DFT results

In₄PdEu (Cmcm, No. 63); DFT-r2SCAN; largest atomic moment: 6.85 μB; magnetisation: 0.00 T; size of the spin polarisation at Fermi level: 0.0 %; lead of parallel spins over the best other order: -9 meV per magnetic atom